DFT results

Q: What does HSE06 hybrid DFT give for trigonal TiCdInCl6 (space group No. 149)?
A: The magnetic moment is 0.1 μ_B/atom.

Task: estimate the HSE06 hybrid DFT result for a (0 1 0) slab of M-TaGdO4 (11.0 Å thick film).
Answer: magnetic moment 1.2 μ_B/atom

Q: What does HSE06 hybrid DFT give for a (1 1 0) slab of tetragonal Pd5MnMg4 (space group No. 123) (4.3 Å thick film) (remark: not the ground state)?
A: The magnetic moment is 0.5 μ_B/atom.

Task: estimate the r2SCAN meta-GGA result for the (111) surface of MnSb2 (space group Pa-3) (3.7 Å film).
Answer: magnetic moment 1.0 μ_B/atom

Q: What does HSE06 hybrid DFT give for the (001) surface of MnPd4 (space group I4/m) (3.9 Å film) (remark: not the ground state)?
A: The magnetic moment is 1.0 μ_B/atom.

Q: What does HSE06 hybrid DFT give for the (110) surface of Ga2V2O7 (space group C2/m) (4.9 Å film)?
A: The magnetic moment is 0.2 μ_B/atom.

Q: What does TASK give for orthorhombic ZrGd2O5 (space group No. 63)?
A: The magnetic moment is 1.8 μ_B/atom.

Task: estimate the AM05+SOC result for tetragonal Co3ZrSc2 (space group No. 123).
Answer: magnetic moment 0.2 μ_B/atom

Q: What does r2SCAN meta-GGA give for a (1 1 0) slab of tetragonal Ni2PdFe2Mn (space group No. 123) (5.5 Å thick film)?
A: The magnetic moment is 2.0 μ_B/atom.

Q: What does r2SCAN meta-GGA give for zircon-type CrTmO4?
A: The magnetic moment is 0.5 μ_B/atom.

Task: estimate the HSE06 hybrid DFT result for a (101) thin film of Zn4Cu4Ca (~11 Å thick, indexed on the ordered crystal's axes, outermost Cu replaced by Mn).
Answer: magnetic moment 0.3 μ_B/atom

Task: estimate the DFT (PBEsol) result for a (1 0 0) slab of tetragonal Pt2MnZr (space group No. 119) (7.8 Å thick film).
Answer: magnetic moment 0.9 μ_B/atom

Task: estimate the r2SCAN meta-GGA result for a (100) thin film of ZnAuNi2 (~8 Å thick, indexed on the ordered crystal's axes, outermost Au replaced by Ag) (remark: doubtful: the cells may differ in a second way, such as a distortion that only some of them made, so their differences needn't come from the stated change).
Answer: magnetic moment 0.2 μ_B/atom

Q: What does DFT (PBEsol) give for a (1 0 0) slab of tetragonal Co4Ir (space group No. 87) (8.4 Å thick film)?
A: The magnetic moment is 1.4 μ_B/atom.

Q: What does vdW-DF-cx give for a (11-20) slab of trigonal NiCo3Rh2 (space group No. 156) (6.4 Å thick film)?
A: The magnetic moment is 1.1 μ_B/atom.

Task: estimate the HSE06 hybrid DFT result for cubic Rh3Cr (space group No. 221) (remark: doubtful).
Answer: magnetic moment 0.5 μ_B/atom

Q: What does r2SCAN meta-GGA give for rhombohedral Al4Ir2Mn (space group No. 166)?
A: The magnetic moment is 0.5 μ_B/atom.

Q: What does HSE06 hybrid DFT give for orthorhombic TiV2O5 (space group No. 63)?
A: The magnetic moment is 0.5 μ_B/atom.

Q: What does MS1 give for orthorhombic Al2Fe5MnNb4 (space group No. 38)?
A: The magnetic moment is 0.7 μ_B/atom.

Q: What does DFT-LDA give for a (1 0 0) slab of rutile VO2 (4.5 Å thick film)?
A: The magnetic moment is 0.3 μ_B/atom.

Q: What does r2SCAN meta-GGA give for monoclinic Mn4PSbAs2 (space group No. 8) (remark: doubtful: this method may have relaxed the cell to another structure than the given one)?
A: The magnetic moment is 1.8 μ_B/atom.

Q: What does PBEsol+SOC give for a (1 0 0) slab of orthorhombic NiCo3 (space group No. 59) (4.0 Å thick film)?
A: The magnetic moment is 1.5 μ_B/atom.

Q: What does DFT (PBEsol) give for MnFeSi2 (space group P21)?
A: The magnetic moment is 0.2 μ_B/atom.

Task: estimate the DFT (PBEsol) result for the (110) surface of Ti5NbCo4 (space group P4/mmm) (8.3 Å film).
Answer: magnetic moment 0.0 μ_B/atom